At the Boltzmann equation in PET-MAD (on a structure that the potential relaxed and DFT didn't) level, K2Ca(CO3)2 in R-3m (temperature: 300) shows an average κ<sub>L</sub> at 300 K (MLIP, BTE) of 1.40 W/mK, a κ<sub>ph</sub> at 300 K along the most thermally conductive direction, from the BTE using a machine learning potential (MLP) of 1.60 W/mK, a κ<sub>L</sub> along the lowest-κ direction at 300 K (MLIP, BTE) of 1.10 W/mK, a highest-to-lowest directional ratio of lattice thermal conductivity κ<sub>l</sub> at 300 K obtained by solving the BTE with a machine learning potential (MLP) of 1.47, a direction-averaged LTC in the isotopically pure limit at 300 K (MLP-based phonon BTE) of 1.40 W/mK and a MLIP-predicted mean relative line width of the phonon modes at 300 K from the Peierls-Boltzmann equation of 7.7 %.
According to r2SCAN+rVV10, P<sub>2</sub>TeO<sub>7</sub> in P2<sub>1</sub>/c has a net magnetic moment μ of 0.00 μ_B/atom.